First-principles data

| compound | symmetry | functional | remark | elastic modulus C11 [GPa] | elastic modulus C12 [GPa] | elastic modulus C13 [GPa] | elastic modulus C33 [GPa] | elastic modulus C44 [GPa] |
|---|---|---|---|---|---|---|---|---|
| SbGaN2 | P3m1 | SevenNet-l3i5 (machine-learned potential) | doubtful: it relaxed to a cell whose proportions differ from the given one's by over 8% | 242.8 | 115.1 | 29.10 | 80.45 | -18.12 |